Simulation summary

IrNb₃S₈ (C2/m, #12) by r2SCAN+rVV10 → plasma frequency 2.55 eV, rms Fermi velocity 4.22 ×10⁵ m/s, resistivity times mean free path 32.3 ×10⁻¹⁶ Ω m², lowest plasma frequency 1.09 eV, highest plasma frequency 3.06 eV, resistivity times mean free path along best axis 22.2 ×10⁻¹⁶ Ω m²
Ni₄CuZn₅ (P4/mmm, #123) by r2SCAN meta-GGA → plasma frequency 6.24 eV, rms Fermi velocity 7.33 ×10⁵ m/s, resistivity times mean free path 10.2 ×10⁻¹⁶ Ω m², lowest plasma frequency 5.50 eV, highest plasma frequency 7.51 eV, resistivity times mean free path along best axis 7.95 ×10⁻¹⁶ Ω m²
ordered Mg₀.₅Zn₀.₅Ir₂Ga (P4/mmm, #123) by r2SCAN meta-GGA → plasma frequency 6.59 eV, rms Fermi velocity 10.4 ×10⁵ m/s, resistivity times mean free path 11.9 ×10⁻¹⁶ Ω m², lowest plasma frequency 6.16 eV, highest plasma frequency 6.79 eV, resistivity times mean free path along best axis 11.2 ×10⁻¹⁶ Ω m²
Ba₂AgGa₂ (C2/m, #12) by r2SCAN meta-GGA → plasma frequency 1.79 eV, rms Fermi velocity 2.63 ×10⁵ m/s, resistivity times mean free path 44.0 ×10⁻¹⁶ Ω m², lowest plasma frequency 1.29 eV, highest plasma frequency 2.09 eV, resistivity times mean free path along best axis 33.4 ×10⁻¹⁶ Ω m²
Zr₂Ta₄C₃As₃ (C2/c, #15) by r2SCAN meta-GGA → plasma frequency 3.33 eV, rms Fermi velocity 5.41 ×10⁵ m/s, resistivity times mean free path 25.1 ×10⁻¹⁶ Ω m², lowest plasma frequency 3.09 eV, highest plasma frequency 3.46 eV, resistivity times mean free path along best axis 23.2 ×10⁻¹⁶ Ω m²
ordered SrIn₀.₂₅Al₀.₇₅ (Pmm2, #25) by r2SCAN meta-GGA → plasma frequency 2.74 eV, rms Fermi velocity 3.73 ×10⁵ m/s, resistivity times mean free path 26.1 ×10⁻¹⁶ Ω m², lowest plasma frequency 1.63 eV, highest plasma frequency 3.27 eV, resistivity times mean free path along best axis 17.8 ×10⁻¹⁶ Ω m²
Sr₂CaLa (P4mm, #99) by r2SCAN meta-GGA → plasma frequency 1.80 eV, rms Fermi velocity 2.80 ×10⁵ m/s, resistivity times mean free path 47.7 ×10⁻¹⁶ Ω m², lowest plasma frequency 0.50 eV, highest plasma frequency 2.18 eV, resistivity times mean free path along best axis 32.9 ×10⁻¹⁶ Ω m²
Nb₇P₄ (C2/m, #12) by r2SCAN meta-GGA → plasma frequency 2.62 eV, rms Fermi velocity 2.81 ×10⁵ m/s, resistivity times mean free path 21.8 ×10⁻¹⁶ Ω m², lowest plasma frequency 2.42 eV, highest plasma frequency 2.95 eV, resistivity times mean free path along best axis 18.0 ×10⁻¹⁶ Ω m²
Mg₁₀In₆Ga (P-31m, #162) by r2SCAN meta-GGA → plasma frequency 5.64 eV, rms Fermi velocity 8.21 ×10⁵ m/s, resistivity times mean free path 13.6 ×10⁻¹⁶ Ω m², lowest plasma frequency 5.60 eV, highest plasma frequency 5.72 eV, resistivity times mean free path along best axis 13.4 ×10⁻¹⁶ Ω m²
Li₁₃Si₄ (Pbam, #55) by r2SCAN meta-GGA → plasma frequency 2.17 eV, rms Fermi velocity 4.91 ×10⁵ m/s, resistivity times mean free path 55.0 ×10⁻¹⁶ Ω m², lowest plasma frequency 1.15 eV, highest plasma frequency 3.11 eV, resistivity times mean free path along best axis 28.9 ×10⁻¹⁶ Ω m²
V₂RuPt₈ (C2/m, #12) by r2SCAN meta-GGA → plasma frequency 3.30 eV, rms Fermi velocity 2.67 ×10⁵ m/s, resistivity times mean free path 13.5 ×10⁻¹⁶ Ω m², lowest plasma frequency 2.68 eV, highest plasma frequency 3.78 eV, resistivity times mean free path along best axis 10.6 ×10⁻¹⁶ Ω m²
Ba₆Ag₅Ge (Immm, #71) by r2SCAN meta-GGA → plasma frequency 2.68 eV, rms Fermi velocity 3.51 ×10⁵ m/s, resistivity times mean free path 26.0 ×10⁻¹⁶ Ω m², lowest plasma frequency 2.39 eV, highest plasma frequency 2.93 eV, resistivity times mean free path along best axis 22.2 ×10⁻¹⁶ Ω m²
Mg₂ZrIn₄Sn (I4/mmm, #139) by r2SCAN meta-GGA → plasma frequency 5.51 eV, rms Fermi velocity 7.47 ×10⁵ m/s, resistivity times mean free path 13.1 ×10⁻¹⁶ Ω m², lowest plasma frequency 5.08 eV, highest plasma frequency 6.29 eV, resistivity times mean free path along best axis 10.3 ×10⁻¹⁶ Ω m²
CaCrIn₅ (P4/mmm, #123) by r2SCAN meta-GGA → plasma frequency 4.94 eV, rms Fermi velocity 7.75 ×10⁵ m/s, resistivity times mean free path 17.0 ×10⁻¹⁶ Ω m², lowest plasma frequency 4.70 eV, highest plasma frequency 5.39 eV, resistivity times mean free path along best axis 14.8 ×10⁻¹⁶ Ω m²
calcium iridate (Pnma, #62) by r2SCAN meta-GGA → plasma frequency 1.93 eV, rms Fermi velocity 2.24 ×10⁵ m/s, resistivity times mean free path 32.5 ×10⁻¹⁶ Ω m², lowest plasma frequency 1.67 eV, highest plasma frequency 2.13 eV, resistivity times mean free path along best axis 26.9 ×10⁻¹⁶ Ω m²
La₂Mg₄RuPt (Amm2, #38) by r2SCAN meta-GGA → plasma frequency 2.77 eV, rms Fermi velocity 3.33 ×10⁵ m/s, resistivity times mean free path 24.0 ×10⁻¹⁶ Ω m², lowest plasma frequency 1.82 eV, highest plasma frequency 3.61 eV, resistivity times mean free path along best axis 13.9 ×10⁻¹⁶ Ω m²
Nb₂Co₃Si (P6₃/mmc, #194) by r2SCAN meta-GGA → plasma frequency 2.41 eV, rms Fermi velocity 1.69 ×10⁵ m/s, resistivity times mean free path 15.8 ×10⁻¹⁶ Ω m², lowest plasma frequency 2.28 eV, highest plasma frequency 2.65 eV, resistivity times mean free path along best axis 13.0 ×10⁻¹⁶ Ω m²
CoRh5Ga6 (Immm) by r2SCAN meta-GGA → plasma frequency 3.75 eV, rms Fermi velocity 4.52 ×10⁵ m/s, resistivity times mean free path 19.5 ×10⁻¹⁶ Ω m², lowest plasma frequency 3.55 eV, highest plasma frequency 4.05 eV, resistivity times mean free path along best axis 15.7 ×10⁻¹⁶ Ω m²
CaNiPdAl₅ (Imm2, #44) by r2SCAN meta-GGA → plasma frequency 4.85 eV, rms Fermi velocity 7.15 ×10⁵ m/s, resistivity times mean free path 16.0 ×10⁻¹⁶ Ω m², lowest plasma frequency 4.55 eV, highest plasma frequency 5.38 eV, resistivity times mean free path along best axis 13.3 ×10⁻¹⁶ Ω m²
AgPoF6 (Fm-3m) by r2SCAN meta-GGA → plasma frequency 2.50 eV, rms Fermi velocity 5.32 ×10⁵ m/s, resistivity times mean free path 41.8 ×10⁻¹⁶ Ω m²
Y₃Pd₂Si₃ (Cmcm, #63) by r2SCAN meta-GGA → plasma frequency 2.58 eV, rms Fermi velocity 4.04 ×10⁵ m/s, resistivity times mean free path 32.6 ×10⁻¹⁶ Ω m², lowest plasma frequency 1.57 eV, highest plasma frequency 3.04 eV, resistivity times mean free path along best axis 25.1 ×10⁻¹⁶ Ω m²
HfPt₅Ge (P4/mmm, #123) by r2SCAN meta-GGA → plasma frequency 2.93 eV, rms Fermi velocity 6.91 ×10⁵ m/s, resistivity times mean free path 45.9 ×10⁻¹⁶ Ω m², lowest plasma frequency 2.84 eV, highest plasma frequency 3.09 eV, resistivity times mean free path along best axis 37.8 ×10⁻¹⁶ Ω m²
ordered YTe₀.₂Se₀.₈ (C2/m, #12) by r2SCAN+rVV10 → plasma frequency 4.37 eV, rms Fermi velocity 6.04 ×10⁵ m/s, resistivity times mean free path 16.6 ×10⁻¹⁶ Ω m², lowest plasma frequency 3.75 eV, highest plasma frequency 4.67 eV, resistivity times mean free path along best axis 14.9 ×10⁻¹⁶ Ω m²
Gd₃Au₇Sn₃ (P6₃/m, #176) by r2SCAN meta-GGA → plasma frequency 2.93 eV, rms Fermi velocity 4.01 ×10⁵ m/s, resistivity times mean free path 25.1 ×10⁻¹⁶ Ω m², lowest plasma frequency 2.81 eV, highest plasma frequency 2.99 eV, resistivity times mean free path along best axis 24.5 ×10⁻¹⁶ Ω m²